Computed values

## rhodium aluminide (space group Pm-3m, #221), yttrium diffusion via vacancies, occupying the Al lattice site, associated with a missing Al atom
DFT-r2SCAN results
remark: not checked against measurements
impurity–vacancy binding energy (positive if attractive): 0.11 eV